DFT results

1. SrCo2As2 (I4/mmm, no. 139): AM05 mean density of states in a window of roughly ±0.2 eV centred on EF 0.662 states/eV per atom, spin polarization near the Fermi level 13.46 %, largest on-site spin moment 0.562 μB
2. HfNb2N3 (Immm, no. 71), cell parameters taken from HfZr2N3: GGA-PBE mean density of states in a window of roughly ±0.2 eV centred on EF 0.329 states/eV per atom